First-principles data

r²SCAN+SOC run on Hf2TiRu (No. 123) finished: average DOS within approximately ±0.2 eV of the Fermi level = 1.170 states/eV per atom
OFR2 run on Ni2PdAl (P4/mmm), on the lattice of PdPt2Al finished: average DOS within approximately ±0.2 eV of the Fermi level = 0.840 states/eV per atom, Fermi-surface average of v_F = 2.554 10⁵ m/s, degree of spin polarisation around E_F = -66.80 %, largest atomic spin magnetic moment = 0.409 μB
TM run on CaZn2Ga (R-3m), on the lattice of CaCu2Ga finished: average DOS within approximately ±0.2 eV of the Fermi level = 0.440 states/eV per atom, Fermi-surface average of v_F = 6.708 10⁵ m/s
r²SCAN+rVV10 run on FeIrPtGa (No. 216) finished: average DOS within approximately ±0.2 eV of the Fermi level = 0.743 states/eV per atom, Fermi-surface average of v_F = 2.891 10⁵ m/s, degree of spin polarisation around E_F = -49.73 %, largest atomic spin magnetic moment = 3.320 μB
TM run on Y3Sc3C2 (No. 12), C2/m order with 50% unlike pairs finished: average DOS within approximately ±0.2 eV of the Fermi level = 1.143 states/eV per atom
MGGAC run on Li2ScMnSe4 (No. 10) finished: average DOS within approximately ±0.2 eV of the Fermi level = 0.232 states/eV per atom, degree of spin polarisation around E_F = 99.94 %, largest atomic spin magnetic moment = 4.115 μB
r2SCAN run on ZrFePt4 (No. 216) finished: average DOS within approximately ±0.2 eV of the Fermi level = 1.027 states/eV per atom, degree of spin polarisation around E_F = -66.12 %, largest atomic spin magnetic moment = 3.309 μB
r2SCAN run on TaO (P4/nmm) finished: average DOS within approximately ±0.2 eV of the Fermi level = 0.625 states/eV per atom, Fermi-surface average of v_F = 3.849 10⁵ m/s
PBEsol run on rock-salt HfN (Fm-3m) finished: average DOS within approximately ±0.2 eV of the Fermi level = 0.297 states/eV per atom, Fermi-surface average of v_F = 11.08 10⁵ m/s, polycrystalline shear modulus in the Voigt-Reuss-Hill approximation = 172.6 GPa, modulus of elasticity (Hill average) = 433.0 GPa, single-crystal elastic constant C11 = 656.1 GPa, single-crystal elastic constant C12 = 112.3 GPa [experiment: shear modulus = 202 GPa (cubic), Young's modulus = 420 GPa (ceramic, 298 K, stoichiometric, porosity unknown), C11 = 679 GPa (rock salt), C12 = 119 GPa (rock salt)]
MVS run on Pt4NiCu3 (No. 123), +3% uniaxial strain along [100] finished: average DOS within approximately ±0.2 eV of the Fermi level = 0.631 states/eV per atom, degree of spin polarisation around E_F = -41.32 %, largest atomic spin magnetic moment = 0.991 μB
r2SCAN run on MoRh8 (No. 139) finished: average DOS within approximately ±0.2 eV of the Fermi level = 0.942 states/eV per atom
vdW-DF-C09 run on VMoNi8 (No. 83), +1.6% uniaxial strain along [100] finished: average DOS within approximately ±0.2 eV of the Fermi level = 1.170 states/eV per atom
WC run on Ta4Nb5 (P-3m1) finished: average DOS within approximately ±0.2 eV of the Fermi level = 1.381 states/eV per atom
r2SCAN run on β-NiMn, -0.5% biaxial strain in the (001) plane finished: average DOS within approximately ±0.2 eV of the Fermi level = 0.520 states/eV per atom, Fermi-surface average of v_F = 4.202 10⁵ m/s, degree of spin polarisation around E_F = -38.51 %, largest atomic spin magnetic moment = 3.877 μB, orbital magnetic moment μ_L of the most magnetic species = 0.002 μB, strain energy E_s = 0.402 meV atom⁻¹
HSE06 run on Hf3Cr2C4N (No. 160) (remark: doubtful: the result may owe much to the strain of another method's geometry) finished: average DOS within approximately ±0.2 eV of the Fermi level = 0.131 states/eV per atom, degree of spin polarisation around E_F = 33.60 %
r²SCAN+SOC run on Ta2In2C (No. 166) finished: average DOS within approximately ±0.2 eV of the Fermi level = 0.372 states/eV per atom
SCAN run on Hf2Co6B (No. 225), +1.5% biaxial strain in the (001) plane finished: average DOS within approximately ±0.2 eV of the Fermi level = 0.259 states/eV per atom, degree of spin polarisation around E_F = -85.10 %, largest atomic spin magnetic moment = 0.841 μB
r2SCAN run on Ni3In2 (P-3m1), on the lattice of Au3In2 finished: average DOS within approximately ±0.2 eV of the Fermi level = 0.761 states/eV per atom, degree of spin polarisation around E_F = -29.27 %, largest atomic spin magnetic moment = 0.925 μB
HSE06 run on Ga2Sb2NP3 (P3m1) finished: average DOS within approximately ±0.2 eV of the Fermi level = 0.121 states/eV per atom
r2SCAN run on Sc2Fe3Ir (No. 166), spins up-up-down finished: average DOS within approximately ±0.2 eV of the Fermi level = 0.738 states/eV per atom, degree of spin polarisation around E_F = -20.67 %, largest atomic spin magnetic moment = 2.592 μB
WC run on cubic Laves phase HfW2 finished: average DOS within approximately ±0.2 eV of the Fermi level = 0.445 states/eV per atom
r²SCAN+rVV10 run on CoPdAs (No. 129) finished: average DOS within approximately ±0.2 eV of the Fermi level = 0.210 states/eV per atom
r²SCAN-L run on PdAuIn (No. 107) finished: average DOS within approximately ±0.2 eV of the Fermi level = 0.365 states/eV per atom, Fermi-surface average of v_F = 10.34 10⁵ m/s
optPBE-vdW run on MnAg2 (C2/m) finished: average DOS within approximately ±0.2 eV of the Fermi level = 0.624 states/eV per atom, largest atomic spin magnetic moment = 3.856 μB
TASK run on CePt2Zn3 (No. 191) finished: average DOS within approximately ±0.2 eV of the Fermi level = 1.044 states/eV per atom, degree of spin polarisation around E_F = 60.76 %, largest atomic spin magnetic moment = 0.775 μB
rVV10 run on HfPt2Se5Te (No. 156), +1.5% biaxial strain in the (0001) plane finished: average DOS within approximately ±0.2 eV of the Fermi level = 0.194 states/eV per atom, strain energy E_s = 4.511 meV atom⁻¹, average in-plane stress (σ_xx + σ_yy)/2 (tensile > 0) = 1.935 GPa
MS2 run on ZrTiCo2 (Fm-3m) finished: average DOS within approximately ±0.2 eV of the Fermi level = 0.629 states/eV per atom, Fermi-surface average of v_F = 3.500 10⁵ m/s, degree of spin polarisation around E_F = 55.07 %, largest atomic spin magnetic moment = 1.318 μB
r²SCAN+rVV10 run on MnRuBr6 (No. 12), -1.6% biaxial strain in the (010) plane finished: average DOS within approximately ±0.2 eV of the Fermi level = 0.372 states/eV per atom, degree of spin polarisation around E_F = -14.44 %, largest atomic spin magnetic moment = 4.373 μB, strain energy E_s = 3.239 meV atom⁻¹, average in-plane stress (σ_xx + σ_yy)/2 (tensile > 0) = -1.127 GPa
PBEsol run on FeNi (No. 166) finished: average DOS within approximately ±0.2 eV of the Fermi level = 0.896 states/eV per atom, Fermi-surface average of v_F = 3.502 10⁵ m/s, degree of spin polarisation around E_F = -48.86 %, largest atomic spin magnetic moment = 2.441 μB, total energy with respect to the CsCl structure type = -94.95 meV atom⁻¹ [experiment: Fe0.5Ni0.5 (alloy, Fm-3m): ordered moment = 2.54 μB (single crystal, for Fe, 300 K, disordered, neutron scattering)]
LDA run on PtCu2Al4 (No. 12) finished: average DOS within approximately ±0.2 eV of the Fermi level = 0.353 states/eV per atom
r2SCAN run on Pd3Sn (No. 225) finished: average DOS within approximately ±0.2 eV of the Fermi level = 0.401 states/eV per atom, Fermi-surface average of v_F = 8.773 10⁵ m/s
LDA run on Zr2Nb2Ge3 (No. 12), +1.5% biaxial strain in the (001) plane finished: average DOS within approximately ±0.2 eV of the Fermi level = 0.454 states/eV per atom